Calculated properties

Compound, Space group, Case, Theory, Remark, Work function [eV]
ZrNbSb, "Pnma, orthorhombic", "(100) face, slab thickness = 7.3 Å", r²SCAN, -, 2.85
TaVMo, -, "(100)-oriented film, roughly 8 angstroms thick, using the ordered phase's crystallographic axes, outermost vanadium atoms replaced by niobium", r²SCAN, -, 3.99
Ag4Cu, "C2/m, monoclinic", "(001) face, slab thickness = 11.4 Å", r²SCAN, "doubtful: the k-mesh, or the interpolation on it, may be too coarse", 4.13
Y2AuCuSi2, P-6m2, "(11-20) surface, 8.3 Å film", HSE06, doubtful: this k-mesh is coarse for a metal, 3.78
NiAl5, "P4/mmm, tetragonal", "(110) face, slab thickness = 9.9 Å", PBEsol, -, 4.39
Hf4C3N, P4/mmm, "(110) surface, 11.4 Å film", r²SCAN, -, 3.36
Ta4Ga2C, -, "(100) film, about 7 Å thick (on the ordered crystal's own axes), with Ti for the outermost Ta", r²SCAN, -, 4.27
Co4NiCu, P3m1, "(11-20) surface, 6.1 Å film", SOGGA, -, 4.48